Calculated properties

| crystal | space group | system | theory | work function Φ [eV] |
|---|---|---|---|---|
| (102) Pr₂BiO₂ surface | I4/mmm | - | r2SCAN | 3.29 |
| (0001) Hf₅Ge₃ surface | P6₃/mcm | - | r2SCAN | 3.45 |
| (011̄2) Ti₆Ge₂C surface | P3̄m1 | - | r2SCAN | 4.01 |
| Hf2ZnN | P63/mmc | (10-11) surface | PBEsol | 3.78 |
| (103) ZrCuSiAs surface | P4/nmm | - | r2SCAN | 4.25 |
| ZrCuSiP | P4/nmm | (110) surface | r2SCAN | 4.15 |
| Ca3Hg2 | P4/mbm | (201) surface | r2SCAN | 3.03 |
| (301) Er₂MgSi₂ surface | P4/mbm | - | r2SCAN | 3.69 |